Calculations on a single Cu adatom on Ru(0001) with Ir in a quarter of its top layer with transition-state theory on PBEsol with r²SCAN+rVV10's prefactor (remark: not checked against measurements; the added element's arrangement is assumed; only a scale, as the barrier is under 3 kT) yield a rate constant k$_{hop}$(400 °C) per path, easiest direction of 1.3e+11 s⁻¹.

With B2GP-PLYP-D3(BJ)//ωB97X-D3(BJ), we obtain for the GaO + H⁺ + 2e⁻ channel in the electron ionization of gas-phase Ga(O)H (remark: not checked against measurements) a thermochemical reaction threshold ΔE(0 K) of 16.75 eV.